monoclinic Al3Ga2N3As2 (space group C2, monoclinic) / GGA-PBEsol / formation energy: -0.6 eV/atom
rhombohedral Pt2Ag3(10-11) surface (space group R-3m, rhombohedral), slab thickness = 7.2 Å / HSE (remark: doubtful: it includes the strain energy of another functional's geometry) / surface energy: 1.3 J/m2